Computed values

CeHf3O8 in Pm-3m
functional: HSEsol
remark: doubtful: it includes the strain energy of another functional's geometry
ΔH<sub>mix</sub> relative to CeO<sub>2</sub> (Fm-3m) and HfO<sub>2</sub> (Fm-3m): 48.00 meV per atom

CeHfO<sub>4</sub> in No. 123
functional: HSEsol
remark: doubtful: it includes the strain energy of another functional's geometry
ΔH<sub>mix</sub> relative to CeO<sub>2</sub> (Fm-3m) and HfO<sub>2</sub> (Fm-3m): 62.94 meV per atom

Ce<sub>3</sub>HfO<sub>8</sub> in No. 221
functional: HSE03
remark: doubtful: it includes the strain energy of another functional's geometry
ΔH<sub>mix</sub> relative to CeO<sub>2</sub> (Fm-3m) and HfO<sub>2</sub> (Fm-3m): 44.40 meV per atom